DFT results

Compound & System & Theory & Quadrupole coupling eQVzz/h of ¹¹⁵In [MHz] & Net spin on the atom (in its Voronoi cell) [electrons] \\
\hline
cubic indium oxide & In-site Cr (Cr$_{\mathrm{In}}$), charge +1, spin 1, on the In site with 6 O at a mean 2.19 Å, about C2 symmetry, nucleus: In with 6 O at 2.16 to 2.30 Å, 3.79 Å from the atom with the most spin, mean of 2 alike & PBEsol on HSE06 geometries & 164 & 0.002 \\